DFT results

Calculations on cubic Mo3Al [Pm-3n] (Cr3Si prototype, [110] tensile loading, all other stresses zero) with r2SCAN yield a deformation energy ΔE at 15% strain in tension of 233.2 meV/atom, a deformation energy ΔE at 17.5% strain in tension of 298.1 meV/atom, a deformation energy ΔE at 20% strain in tension of 365.0 meV/atom, a deformation energy ΔE at 22.5% strain in tension of 432.6 meV/atom, a deformation energy ΔE at 25% strain in tension of 499.6 meV/atom and a deformation energy ΔE at 27.5% strain in tension of 565.0 meV/atom.
With r2SCAN, we obtain for cubic BaF2 (barium fluoride) [Fm-3m] (fluorite structure, uniaxial tension along [100], all other stress components relaxed) (remark: past the first instability in r2SCAN) a deformation energy ΔE at 47.5% strain in tension of 898.5 meV/atom, a deformation energy ΔE at 50% strain in tension of 983.7 meV/atom, a deformation energy ΔE at 52.5% strain in tension of 1070.1 meV/atom, a deformation energy ΔE at 55% strain in tension of 1157.4 meV/atom and a deformation energy ΔE at 57.5% strain in tension of 1245.3 meV/atom.
With r2SCAN, we obtain for cubic CoAl (cobalt aluminide) [Pm-3m] (uniaxial strain ε_zz, z ⊥ (111), ε_xx = ε_yy = ε_xy = 0) (remark: run without spin, though a magnetic state lies lower at the highest stress) a deformation energy ΔE at 18% strain in tension of 286.0 meV/atom, a deformation energy ΔE at 21% strain in tension of 360.3 meV/atom, a deformation energy ΔE at 24% strain in tension of 436.6 meV/atom, a deformation energy ΔE at 27% strain in tension of 513.6 meV/atom, a deformation energy ΔE at 30% strain in tension of 590.8 meV/atom and a deformation energy ΔE at 33% strain in tension of 667.6 meV/atom.
With r2SCAN, we obtain for cubic BAs (boron arsenide) [F-43m] ([211] tensile deformation with full transverse and shear relaxation) a deformation energy ΔE at 15% strain in tension of 229.6 meV/atom, a deformation energy ΔE at 16.2% strain in tension of 260.7 meV/atom, a deformation energy ΔE at 17.5% strain in tension of 291.7 meV/atom, a deformation energy ΔE at 18.1% strain in tension of 306.6 meV/atom, a deformation energy ΔE at 18.8% strain in tension of 321.4 meV/atom and a deformation energy ΔE at 20% strain in tension of 348.6 meV/atom.
Calculations on trigonal Pd2Al3 [P-3m1] (D5₁₃, tension along [2-1-10] with the transverse and shear stresses relaxed to zero) with r2SCAN (remark: past the first instability in r2SCAN) yield a deformation energy ΔE at 15% strain in tension of 165.7 meV/atom, a deformation energy ΔE at 17.5% strain in tension of 213.3 meV/atom, a deformation energy ΔE at 20% strain in tension of 262.5 meV/atom, a deformation energy ΔE at 22.5% strain in tension of 312.0 meV/atom, a deformation energy ΔE at 25% strain in tension of 360.9 meV/atom and a deformation energy ΔE at 27.5% strain in tension of 408.5 meV/atom.
With r2SCAN, we obtain for an ordered alloy with Si on 1 of 16 Cu sites in Cu (copper) [Fm-3m] (neutral Im-3m Cu15Si cell, [110] uniaxial tensile loading, all other stresses relaxed to zero) a deformation energy ΔE at 10% strain in tension of 26.1 meV/atom.
Calculations on cubic W (tungsten) [Pm-3n] (A15, [110](001) shear, all other σ_ij = 0) with r2SCAN (remark: the structure may change to another form before the highest stress; past the first instability in r2SCAN) yield an energy increase ΔE relative to the unsheared crystal at 45.5% shear strain of 777.5 meV/atom.
With r2SCAN, we obtain for Ag [Fm-3m] (in tension along [211], other stresses relaxed) (remark: past the first instability in r2SCAN) a deformation energy ΔE at 10% strain in tension of 34.9 meV/atom, a deformation energy ΔE at 12.5% strain in tension of 50.3 meV/atom, a deformation energy ΔE at 15% strain in tension of 66.7 meV/atom, a deformation energy ΔE at 17.5% strain in tension of 83.2 meV/atom and a deformation energy ΔE at 20% strain in tension of 99.4 meV/atom.
Calculations on orthorhombic ZrSi2 (zirconium disilicide) [Cmcm] (C49 (axes c < a < b), relaxed uniaxial tension in the [100] direction) with r2SCAN (remark: past the first instability in r2SCAN) yield a deformation energy ΔE at 10% strain in tension of 90.2 meV/atom, a deformation energy ΔE at 12.5% strain in tension of 134.5 meV/atom, a deformation energy ΔE at 15% strain in tension of 184.5 meV/atom, a deformation energy ΔE at 17.5% strain in tension of 238.6 meV/atom, a deformation energy ΔE at 20% strain in tension of 295.5 meV/atom and a deformation energy ΔE at 22.5% strain in tension of 353.7 meV/atom.
Calculations on an ordered alloy with Te on 1 of 16 Si sites in Si (silicon) [Fd-3m] (cell formula Si15Te, SG R3m, charge 0, shear plane (111), shear direction [11-2], other σ_ij = 0) with r2SCAN (remark: the cell distorts with no load, and only one orientation of that was followed; a metastable form, as the cell has a lower one with no load) yield an energy increase ΔE relative to the unsheared crystal at 1.4% shear strain of 0.5 meV/atom, an energy increase ΔE relative to the unsheared crystal at 3.5% shear strain of 3.0 meV/atom, an energy increase ΔE relative to the unsheared crystal at 7% shear strain of 11.5 meV/atom, an energy increase ΔE relative to the unsheared crystal at 8.8% shear strain of 17.6 meV/atom, an energy increase ΔE relative to the unsheared crystal at 9.6% shear strain of 21.0 meV/atom and an energy increase ΔE relative to the unsheared crystal at 10.1% shear strain of 22.7 meV/atom.
Calculations on cubic InAs (indium arsenide) [F-43m] (fully relaxed (111)[-1-12] shear deformation) with r2SCAN yield an energy increase ΔE relative to the unsheared crystal at 1.4% shear strain of 0.4 meV/atom, an energy increase ΔE relative to the unsheared crystal at 3.5% shear strain of 2.5 meV/atom, an energy increase ΔE relative to the unsheared crystal at 7% shear strain of 10.4 meV/atom, an energy increase ΔE relative to the unsheared crystal at 10.5% shear strain of 24.2 meV/atom, an energy increase ΔE relative to the unsheared crystal at 14% shear strain of 44.1 meV/atom and an energy increase ΔE relative to the unsheared crystal at 17.5% shear strain of 70.4 meV/atom.
With r2SCAN, we obtain for cubic CuBe [Pm-3m] ([111] tensile deformation with full transverse and shear relaxation) (remark: past the first instability in r2SCAN) a deformation energy ΔE at 12.5% strain in tension of 104.0 meV/atom, a deformation energy ΔE at 15% strain in tension of 139.4 meV/atom, a deformation energy ΔE at 17.5% strain in tension of 176.7 meV/atom, a deformation energy ΔE at 20% strain in tension of 215.1 meV/atom, a deformation energy ΔE at 22.5% strain in tension of 253.5 meV/atom and a deformation energy ΔE at 25% strain in tension of 292.1 meV/atom.